DFT results

Within DFT-r2SCAN, Zr6ZnGa (P4/mmm) is found to have a bulk modulus of 100 GPa.
Within DFT-r2SCAN, CsTaWO₆ (Ima2) is found to have a net moment of 0.0 μB/atom.
Within DFT-r2SCAN, Sr₃Al₂O₆ (I4/mmm) is found to have a depth of the self-trapped hole's level of 0.96 eV and a hole self-trapping energy of 0.26 eV.
Mn5Co (Cmmm) was studied in DFT-r2SCAN, where its mean energy of a set of vacancies equals 1.01 eV.
Within DFT-r2SCAN, LaAl₅ (P6/mmm) is found to have a volume of 20 Å³/atom.
Within DFT-r2SCAN, Nd3Ag4Sn4 (Immm) (remark: 4f levels left out) is found to have a calculated band gap of 0.0 eV.
Fe₃Sn₂ (R-3m) was studied in DFT-PBEsol, where its density equals 8.71 g/cm³, its energy above competing phases equals 19 meV/atom and its states at Fermi level equals 0.52 per eV per atom.
Ta₈Ru (I4/mmm) was studied in DFT-r2SCAN, where its surface energy of the lowest termination of the easiest face equals 2.60 J/m².
Within DFT-r2SCAN, CaFe4O6 (Cmcm) is found to have a shear modulus of 76 GPa and a Young's modulus of 199 GPa.
A (10-10)-oriented surface of Ca₂Pd₆P₃ (P-62m) was studied in the study of adsorption in HSE06 (starting from r2SCAN's structures), where its adsorption energy of OH by HSE06 equals -1.07 eV, its adsorption energy of O by HSE06 equals -0.97 eV and its adsorption energy of O less that of OH by HSE06 equals 0.10 eV.
Pr₃MgIn₂ (P-3m1) was studied in DFT-r2SCAN, where its volume equals 30 Å³/atom.
Within DFT-PBEsol, Ti₃C₂As (P6₃/mmc) is found to have an energy of formation of -1.0 eV/atom.